Computed values

Task: estimate the r²SCAN result for Ag<sub>2</sub>In<sub>3</sub>Sc<sub>3</sub> in P-62m, #189.
Answer: minimum Sc–Ag interatomic distance 2.88 angstrom and minimum Ag–In interatomic distance 2.93 angstrom

Q: What does r²SCAN give for V5Ru6Zn in Cmmm?
A: The DOS(E<sub>F</sub>) is 0.70 per eV per atom.

Task: estimate the r²SCAN result for Si<sub>2</sub>SrZn<sub>2</sub> in I4/mmm, #139.
Answer: mean Bader effective charge Q<sub>B</sub> of Sr 1.37 e, mean Bader effective charge Q<sub>B</sub> of Zn 0.06 e and mean Bader effective charge Q<sub>B</sub> of Si -0.74 e

Task: estimate the r²SCAN result for Ag<sub>3</sub>Mg<sub>9</sub>Sr in C2/m, #12.
Answer: Fermi-level DOS projected onto Sr 4d orbitals (per eV per Sr atom) 1.42 and Fermi-level DOS projected onto Ag 4d orbitals (per eV per Ag atom) 0.038

Q: What does r2SCAN+rVV10 give for C<sub>9</sub>H<sub>13</sub>N<sub>3</sub>O<sub>4</sub> in P-1, #2?
A: The ΔH<sub>f</sub> is -0.4 eV atom⁻¹.

Task: estimate the r2SCAN+rVV10 result for RbNaOsCl6 in C2.
Answer: electron effective mass m* 32.00 m₀

Task: estimate the r2SCAN shifted to the HSE06 gap result for O<sub>9</sub>PbUV<sub>2</sub> in P2<sub>1</sub>/c, #14.
Answer: static refractive index n(0) 2.08, optical dielectric constant 4.32, n at 589 nm 2.15, birefringence in the long-wavelength limit 0.055, birefringence (λ = 589 nm) 0.067 and reciprocal dispersive power 22

Q: What does r²SCAN give for CuHfScZn in P4mm, #99?
A: The ħω_p is 3.48 eV, the rms band velocity at the Fermi level is 3.19 ×10⁵ m/s, the product of electrical resistivity ρ and carrier mean free path λ is 14.4 ×10⁻¹⁶ Ω m², the minimum plasma frequency is 3.28 eV, the highest plasma frequency ω<sub>p</sub> in any direction is 3.86 eV and the resistivity × MFP along the best axis is 11.2 ×10⁻¹⁶ Ω m².

Q: What does r²SCAN give for Ag<sub>5</sub>Ga<sub>4</sub>Zn in C2/m, #12?
A: The average Bader volume of Ag is 18.8 Å3, the average Bader volume of Zn is 13.7 Å3 and the average Bader volume of Ga is 16.8 Å3.

Q: What does r²SCAN give for AlNb<sub>2</sub>Ru<sub>3</sub> in Cmmm, #65?
A: The average Bader volume of Nb is 12.7 Å3, the average Bader volume of Ru is 19.4 Å3 and the average Bader volume of Al is 6.1 Å3.

Q: What does r²SCAN give for PdPtV in Cmcm, #63?
A: The compression modulus is 204 GPa.

Q: What does r²SCAN give for LaInGaSn in Pmmm?
A: The average volume per atom is 26 Å^3/atom.